Computed values

When the band of the bend of OH bonded to Hf and Si (mixed with the Si-O stretch of O bonded to Hf and Si; one mode per cell) at the reacting site after the step O-H* + O-Hf(OH)3* → (O)2Hf(OH)2* + H2O (earlier: HfCl4 binds at O-H and loses Cl as HCl, then H2O replaces the grafted group's Cl with OH, releasing HCl (three times)) on amorphous SiO2 with 4.1 OH per nm² (1.5 nm² cell) is calculated with r²SCAN+rVV10 (remark: not checked against measurements; one small patch, and a learned potential made the glass; the product may have lower forms), the infrared intensity (per cell, field normal to the surface) is 22 km/mol.